First-principles data

Compound, System, Method, Remark, Result
ethylenediamine-promoted Si–O bond hydrolysis of the SiO₂ cluster model Si(OSiH₃)₃-OH in water, "3 further explicit waters, etchant at 1 mol/L, associative path", ωB97M-V/SMD//B3LYP-D4, this method missed its lab check, "G_rel of TS4 (Si-O scission, H transfer, T = 25 °C, isolated reactants as zero) 45.7 kJ mol⁻¹; G(product complex) − G(separated reactants) at 25 °C 3.9 kJ mol⁻¹"
aqueous Si–N cleavage of the Si(OH)₃-NHSi(NH₂)₃ cluster model of SiN_x with water as the reactant and H₃PO₄ as the promoter, "3 further explicit waters, etchant at 1 mol/L, associative path", LC-ωPBE-D3(BJ)/SMD//B3LYP-D4, this method missed its lab check, "G_rel of TS4 (Si-N scission, H transfer, T = 25 °C, isolated reactants as zero) 23.7 kJ mol⁻¹; G(product complex) − G(separated reactants) at 25 °C -47.0 kJ mol⁻¹"
aqueous H₂O₂/F⁻ oxidation of the Si-H bond of SiF₃-H, "3 further explicit waters, etchant at 1 mol/L, its parts already together, multistep oxidation", ωB97M-V/C-PCM//B3LYP-D4, this method missed its lab check, "ΔG(TS4) relative to reactants at infinite separation, Si-F forms, H transfer, 25 °C 19.2 kJ mol⁻¹; free energy ΔG of the fourth reaction intermediate referenced to infinitely separated reactants (adduct, 25 °C) 15.1 kJ mol⁻¹; Gibbs energy of the fifth transition state relative to the separated reactants (H-O forms, Si-H breaks and O-O breaks, 25 °C) 39.2 kJ/mol; G(product complex) − G(separated reactants) at 25 °C -486.6 kJ mol⁻¹"
Si–Si oxidation by HO₂⁻(aq) in silicon modeled as the Si(SiH₃)F₂-SiH₃ cluster, "1 further explicit water, etchant at 1 mol/L, multistep oxidation", LC-ωPBE-D3(BJ)/SMD//B3LYP-D4, "this method missed its lab check; with so few waters the separated reactants lie too high, so the etchant seems too reactive", "Gibbs energy of the fourth transition state relative to the separated reactants (2 Si-O bonds form, Si-Si breaks, O-O breaks and H transfer, 25 °C) -11.4 kJ/mol; G(product complex) − G(separated reactants) at 25 °C -600.4 kJ mol⁻¹"